DFT results

| Formula | Space group | Method | Remark | Net moment [μB/atom] |
|---|---|---|---|---|
| trigonal Mn7Ca6NaTe14 | P-3, #147 | r²SCAN | - | 0.86 |
| orthorhombic lithium gallium telluride | Pna2_1, #33 | r2SCANh | - | 0.00 |
| rhombohedral WNa6O6 | R-3, #148 | r²SCAN | - | 0.00 |
| monoclinic IrCo6 | C2/m, #12 | r²SCAN | - | 1.74 |
| MnTiVO4 | Imma | r2SCAN+U | the magnetic order is undecided | 0.29 |
| CuCo2Se3 | P2/m | r2SCAN+rVV10 | - | 0.00 |
| Fe2Rh | P-3m1 | r²SCAN | - | 2.34 |
| cubic Co7B | Im-3m, #229 | r²SCAN | - | 1.63 |
| SrLa2MnO6 | Pc | r2SCAN+U | - | 0.00 |
| NaLaRu3OsAs4 | P2 | r²SCAN | - | 0.00 |
| monoclinic molybdenum monoxide | P2_1/m, #11 | r²SCAN | - | 0.00 |
| trigonal IrMgLiH6 | P-31c, #163 | r²SCAN | - | 0.00 |